DFT results

- tetragonal MoSi2 (moly disilicide) in I4/mmm, tetragonal, V_{Si}: r2SCAN (remark: this method missed its lab check on diffusion in compounds; may not be converged with the cell's size) Ea for diffusion in the a–b plane, formation energy included, stoichiometric material at 300 °C 2.96 eV, activation energy for diffusion along c (formation + migration), stoichiometric crystal at 300 °C 3.68 eV
- the Si vacancy on Si-terminated C11b WSi2(112), top atoms shifted to the lowest form found in the cut's own cell: r2SCAN (remark: this method missed its lab check on pure metals' adatoms; may depend on the cell's size; this form of the face wouldn't be stable in equilibrium; may not be converged with the cell's size) Q∥ (E_f + Em) for diffusion parallel to [11-1], stoichiometric crystal at 300 °C 1.97 eV, diffusion activation energy normal to [11-1], including the defect formation energy, for the stoichiometric crystal at 300 °C 1.23 eV